DFT results

A (0001) thin film of Pb3Sn (thickness ≈ 11 Å) was studied in PBEsol, where its work function equals 3.96 eV.
The (100) face of tetragonal YNi2B2C (yttrium nickel borocarbide) (I4/mmm) (5.3 Å thick film) was studied in PBEsol, where its work function equals 4.15 eV.
Within PBEsol, the (010) surface of TaNbAs4 (Cm) (10.1 Å film) is found to have a work function of 4.57 eV.
Within vdW-DF, the (11-20) face of trigonal MoSiC2 (P3m1) (7.8 Å thick film) is found to have a work function of 4.59 eV.
Within PBEsol, the (11-20) surface of AgCu (R-3m) (8.3 Å film) is found to have a work function of 4.37 eV.
Within PBEsol, the (100) face of tetragonal CaCoNiAs2 (I-4m2) (8.0 Å thick film) is found to have a work function of 4.29 eV.
The (100) face of tetragonal Ca2Sb (I4/mmm) (7.1 Å thick film) was studied in PBE, where its work function equals 2.15 eV.
The (100) face of epsilon-hafnium dihydride (I4/mmm) (6.9 Å thick film) was studied in PBE+SOC, where its work function equals 3.13 eV.
Within PBE, a sheet of BeZn3Si4C4S4 (remark: doubtful) is found to have a work function of 4.06 eV.
The (110) surface of LiBi (P4/mmm) (9.4 Å film) was studied in PBEsol, where its work function equals 3.82 eV.
The (010) face of orthorhombic TaNb2C3 (Immm) (4.4 Å thick film) was studied in r2SCAN, where its work function equals 3.21 eV.
Within PBEsol, the (100) surface of ZrTiPt2Si2 (Pmn21) (3.8 Å film) is found to have a work function of 4.38 eV.
Within PBE, the (110) surface of B2 TiZn (Pm-3m) (10.9 Å film) is found to have a work function of 3.75 eV.
The (100) face of FeB-type hafnium monosilicide (6.8 Å thick film) was studied in PBE, where its work function equals 2.83 eV.
Within r2SCAN, the (010) face of orthorhombic PdNiSi2 (Pmc21) (17.8 Å thick film) is found to have a work function of 4.29 eV.
Within PBE, the (110) face of cubic Rh2CdSn (Fm-3m) (9.0 Å thick film) is found to have a work function of 4.68 eV.
Within PBE, the (11-20) surface of δ-WN (P-6m2) (8.6 Å film) is found to have a work function of 4.50 eV. When WN (phase not stated) is measured, the work function is 5 eV.
Within PBEsol, a sheet of CdI2-type FeBr2 (P-3m1) (1 layer) is found to have a work function of 4.92 eV.
Within WC, the (100) surface of InBi (P4/nmm) (12.4 Å film) is found to have a work function of 4.09 eV.
Within MS2, the (10-10) face of trigonal MnNiTe2 (P-3m1) (13.9 Å thick film) (remark: doubtful) is found to have a work function of 4.81 eV.
Within r2SCAN, a (10-10) thin film of TiCrSb2 (~14 Å thick, outermost Sb replaced by Bi) (remark: doubtful) is found to have a work function of 4.72 eV.
Within PBE, the (001) face of orthorhombic MnFe2 (Fmmm) (18.1 Å thick film) is found to have a work function of 4.80 eV.
Within PBE, the (100) surface of PtNiAl2 (Pmn21) (6.2 Å film) is found to have a work function of 4.68 eV.
Within PBEsol, the (11-20) surface of AgInSn (P3m1) (8.4 Å film) is found to have a work function of 4.18 eV.
The (10-10) face of trigonal MnNbAs2 (P-3m1) (9.3 Å thick film) was studied in PBE, where its work function equals 4.74 eV.
Within r2SCAN, a (100) thin film of Hf4PtCd (~12 Å slab cut parallel to {001} of the tetragonal parent structure, with Ta occupying the outermost Hf sites) is found to have a work function of 4.03 eV.
The (001) surface of Li (Fm-3m) (12.9 Å film) was studied in PBEsol, where its work function equals 3.22 eV. Measurements on Li (bcc, Im-3m) find a work function of 2.9 eV (polycrystal, field emission).
Within PBEsol, the (100) face of tetragonal zirconium trialuminide (8.0 Å thick film) is found to have a work function of 4.32 eV. Experimentally, ZrAl3 (phase not stated) has a work function of 3.31 eV (1400 K, approximate).
The (11-20) face of rhombohedral PtCoO2 (R-3m) (8.4 Å thick film) was studied in PBEsol, where its work function equals 4.64 eV.
The (0001) surface of rhombohedral Sb (R-3m) (18.4 Å film) was studied in PBEsol, where its work function equals 4.30 eV. Measurements on Sb (R-3m) find a work function of 4.55 eV (polycrystal, preferred literature value).
The (11-20) surface of SrMg2CO (P3m1) (7.5 Å film) was studied in vdW-DF-cx, where its work function equals 2.22 eV.
Within PBE, the (11-20) face of hexagonal ZrBeSi (P63/mmc) (5.6 Å thick film) is found to have a work function of 4.32 eV.